Computed values

We ran transition-state theory on HSE06-D3(BJ)//r2SCAN+rVV10 on the reaction N-H* + HfCl4 → N-HfCl3* + HCl at a full inhibitor layer of benzenethiol (bound by PhSH + NH2* → C6H5S* + NH3; 3.4 per nm²), less one molecule per cell, on amorphous Si3N4, surface groups: 4.3 NH2/nm² + 4.3 NH/nm² (at a gas pressure of 10 Pa, in a 1.16 nm² simulation cell) (remark: not checked against measurements; its edge-sharing tetrahedra may be unusually reactive; one patch of a glass that a learned potential made; the slab has a lower form; with estimated vibrations) and found that its log10 of the net rate per site in s⁻¹, ignoring competing reactions (150 °C) is -4.8, its log10 of the net rate per site in s⁻¹, ignoring competing reactions (250 °C) is -1.6 and its log10 of the net rate per site in s⁻¹, ignoring competing reactions (350 °C) is -1.2.

When the reaction O-H* + Ru(tmm)(CO)3 → O-Ru(CO)3(tmm·H)* (Ru(tmm)(CO)3 = tricarbonyl(trimethylenemethane)ruthenium) at a full inhibitor layer of trimethoxy(phenyl)silane (bound by SiPh(OMe)3 + H* → SiC8H11O2* + CH4O; 2.1 per nm²) on a-SiO2 (4.1 OH/nm²) (at a gas pressure of 10 Pa, in a 1.45 nm² simulation cell) is calculated with transition-state theory on optB88-vdW//r2SCAN+rVV10 (remark: not checked against measurements; one patch of a glass that a learned potential made; the product can fall back, so it assumes a further step that takes 1 s; the slab has a lower form; with estimated vibrations), the log10 of the net rate per site in s⁻¹, ignoring competing reactions (150 °C) is -13.8, the log10 of the net rate per site in s⁻¹, ignoring competing reactions (250 °C) is -13.9 and the log10 of the net rate per site in s⁻¹, ignoring competing reactions (350 °C) is -14.0.

We ran transition-state theory on optB88-vdW//r2SCAN+rVV10 on the reaction HfCl4 → HfCl3* + Cl* at a full inhibitor layer of pyridine (bound by pyridine → C5H4N* + ½ H2; 4.6 per nm²), less one molecule per cell, on bare Mo(110) (1.54 nm² cell, gas at 10 Pa) (remark: not checked against measurements; an unconfirmed saddle; the inhibitors move aside, over an unknown barrier; the product can fall back, so it assumes a further step that takes 1 s; with estimated vibrations) and found that its log10 of the net rate per site in s⁻¹, ignoring competing reactions (150 °C) is -4.5, its log10 of the net rate per site in s⁻¹, ignoring competing reactions (250 °C) is -4.8 and its log10 of the net rate per site in s⁻¹, ignoring competing reactions (350 °C) is -6.2.

We ran transition-state theory on rev-vdW-DF2//r2SCAN+rVV10 on the reaction Hf(NMe2)4 → HfC8H24N4(H)* (in which the surface's O-H bond parts, with what it took from the surface in brackets; Hf(NMe2)4 = tetrakis(dimethylamido)hafnium) at a full inhibitor layer of (dimethylamino)trimethylsilane (bound by SiMe3(NMe2) + H* → SiC3H9* + C2H7N; 2.5 per nm²), less one molecule per cell, on a-HfO2 (6.7 OH/nm²) (at a gas pressure of 10 Pa, in a 1.19 nm² simulation cell) (remark: not checked against measurements; from a constrained structure, not a true saddle; one patch of a glass that a learned potential made; the product can fall back, so it assumes a further step that takes 1 s; with estimated vibrations) and found that its log10 of the net rate per site in s⁻¹, ignoring competing reactions (150 °C) is -9.1, its log10 of the net rate per site in s⁻¹, ignoring competing reactions (250 °C) is -11.4 and its log10 of the net rate per site in s⁻¹, ignoring competing reactions (350 °C) is -12.9.

When the reaction PhPO3H2 → C6H6O3P* + H* (by O-H scission; PhPO3H2 = phenylphosphonic acid) on a-Al2O3 (7.2 OH/nm²) (at a gas pressure of 10 Pa, in a 1.11 nm² simulation cell) is calculated with transition-state theory on ωB97M-V//r2SCAN+rVV10 (remark: r2SCAN+rVV10 missed its lab check on sticking probabilities; a lower path may exist; includes a surface proton's move; one patch of a glass that a learned potential made; other bonds change too; the product can fall back, so it assumes a further step that takes 1 s; the slab has a lower form; with estimated vibrations), the log10 of the net rate per site in s⁻¹, ignoring competing reactions (150 °C) is 1.3, the log10 of the net rate per site in s⁻¹, ignoring competing reactions (250 °C) is 1.3, the log10 of the net rate per site in s⁻¹, ignoring competing reactions (350 °C) is 1.3 and the log10 of the net rate per site in s⁻¹, ignoring competing reactions (450 °C) is 1.2.

When the reaction MoCl5 → MoCl4* + Cl* at a full inhibitor layer of pyridine (bound by pyridine → C5H4N* + ½ H2; 4.7 per nm²) on bare W(110) slab (at a gas pressure of 10 Pa, in a 1.48 nm² simulation cell) is calculated with transition-state theory on optB88-vdW//r2SCAN+rVV10 (remark: not checked against measurements; each molecule is taken to wait as the bound ion; from a constrained structure, not a true saddle; the adsorbed precursor is ionized, so this holds only at about one per cell; the inhibitors move aside, over an unknown barrier; the product can fall back, so it assumes a further step that takes 1 s; the top may be a constrained point on the way into the layer; with estimated vibrations), the log10 of the net rate per site in s⁻¹, ignoring competing reactions (250 °C) is -7.7, the log10 of the net rate per site in s⁻¹, ignoring competing reactions (400 °C) is -6.2 and the log10 of the net rate per site in s⁻¹, ignoring competing reactions (550 °C) is -6.4.

We ran transition-state theory on r2SCAN+rVV10 on the reaction [C4H9S]* + HfCl4 → Cl* + [C4H9S]HfCl3 at a full inhibitor layer of butanethiol (bound by BuSH → C4H9S* + ½ H2; 6.1 per nm²), less one molecule per cell, on bare Cu(111) slab (at a gas pressure of 10 Pa, in a 1.48 nm² simulation cell) (remark: not checked against measurements; from a constrained structure, not a true saddle; the products lie above the transition state; the separated products may be too high; the top may be a constrained point on the way into the layer; with estimated vibrations) and found that its log10 of the net rate per site in s⁻¹, ignoring competing reactions (150 °C) is -6.2, its log10 of the net rate per site in s⁻¹, ignoring competing reactions (250 °C) is -5.2 and its log10 of the net rate per site in s⁻¹, ignoring competing reactions (350 °C) is -4.4.

We ran transition-state theory on r2SCAN+rVV10 on the reaction HfCp2Cl2 → Hf(C5H5)2Cl* + Cl* (HfCp2Cl2 = dichlorobis(cyclopentadienyl)hafnium) at a full inhibitor layer of acetylacetone (enol) (bound by Hacac → C5H7O2* + ½ H2; 2.5 per nm²) on bare Ru(0001) slab (at a gas pressure of 10 Pa, in a 1.57 nm² simulation cell) (remark: not checked against measurements; from a constrained structure, not a true saddle; other bonds change too; the inhibitors move aside, over an unknown barrier; the product can fall back, so it assumes a further step that takes 1 s; the top may be a constrained point on the way into the layer; with estimated vibrations) and found that its log10 of the net rate per site in s⁻¹, ignoring competing reactions (150 °C) is -7.6, its log10 of the net rate per site in s⁻¹, ignoring competing reactions (250 °C) is -8.9 and its log10 of the net rate per site in s⁻¹, ignoring competing reactions (350 °C) is -9.8.

When the reaction Mo(PhEt)2 → Mo(PhEt)* + PhEt* (Mo(PhEt)2 = bis(ethylbenzene)molybdenum) at a full inhibitor layer of acetic acid (bound by AcOH → C2H3O2* + ½ H2; 5.6 per nm²) on clean TiN(100) (at a gas pressure of 10 Pa, in a 1.78 nm² simulation cell) is calculated with transition-state theory on rev-vdW-DF2//r2SCAN+rVV10 (remark: not checked against measurements; from a constrained structure, not a true saddle; its electronic state is in doubt; the final products' energy is unknown; with estimated vibrations), the log10 of the net rate per site in s⁻¹, ignoring competing reactions (150 °C) is -81.9, the log10 of the net rate per site in s⁻¹, ignoring competing reactions (250 °C) is -66.6 and the log10 of the net rate per site in s⁻¹, ignoring competing reactions (350 °C) is -56.2.